DFT results

Crystal & Case & Method & Remark & Harmonic frequency [cm^-1] \\
\hline
α-cristobalite SiO$_2$(101) surface with 4.9 single silanol groups per nm² & gain peak (mostly the C-H stretch of CH bonded to two C and Ir) in the infrared difference spectrum (after less before, reacting groups only, field normal to the surface, 20 cm-1 line width) of the step O-H* + Ir(MeCp)(chd) → O-Ir(chd)* + MeCpH (chd = 1,3-cyclohexadiene), 1.6 nm² supercell & r2SCAN+rVV10 & such values missed their lab check in r2SCAN+rVV10; the product may have lower forms & 3175 \\